| crystal | space group | case | functional | result |
|---|---|---|---|---|
| alpha-aluminium oxide | R3̄c | nearest-neighbor Ca(Al)–N(O) pair, charge -1, spin 1/2, about C1 symmetry, nucleus: Ca with 5 O at 2.07 to 2.29 Å and 1 N at 2.31 Å, part of the defect, 2.31 Å from the atom with the most spin | DD-PBE0 on HSE06 geometries | CQ(⁴³Ca) -4.46 MHz; Voronoi spin population of the atom 0.028 electrons |
| 2H-aluminum nitride | - | nearest-neighbor Ca(Al)–Ca(Al) pair, charge -1, spin 1/2, about Cs symmetry, nucleus: Ca with 4 N at 2.18 to 2.24 Å, part of the defect, 2.21 Å from the atom with the most spin | PBEsol on HSE06 geometries | CQ(⁴³Ca) -3.24 MHz; Voronoi spin population of the atom 0.037 electrons |
| beta-Ga2O3 | C2/m | Ca on Ga's site next to In on Ga's site, charge 0, spin 1/2, on the Ga site with 6 O at a mean 2.00 Å and the Ga site with 6 O at a mean 2.00 Å, about C1 symmetry, nucleus: Ca with 6 O at 2.14 to 2.32 Å, part of the defect, 2.32 Å from the atom with the most spin | DFT-HSE06 | CQ(⁴³Ca) -4.09 MHz; nuclear quadrupole coupling asymmetry η 0.45; Voronoi spin population of the atom -0.001 electrons; s-projected spin magnetization within the atom's PAW sphere -0.001 electrons; Nd↑ − Nd↓ in the atom's PAW sphere -0.002 electrons |
| wurtzite gallium(III) nitride | P6₃mc | nearest-neighbor Ca(Ga)–Mn(Ga) pair, charge -1, spin 2, about Cs symmetry, nucleus: Ca with 4 N at 2.22 to 2.26 Å, part of the defect, 3.15 Å from the atom with the most spin | r2SCAN on HSE06 geometries | CQ(⁴³Ca) -0.83 MHz; Voronoi spin population of the atom 0.004 electrons |
| cubic yttrium(III) oxide | - | nearest-neighbor Ca(Y)–F(O) pair, charge -1, spin 1/2, on the Y site with 6 O at a mean 2.28 Å, about C1 symmetry, nucleus: Ca with 5 O at 2.27 to 2.38 Å and 1 F at 2.30 Å, part of the defect, 4.24 Å from the atom with the most spin | r2SCAN on HSE06 geometries | CQ(⁴³Ca) -4.05 MHz; Voronoi spin population of the atom 0.001 electrons |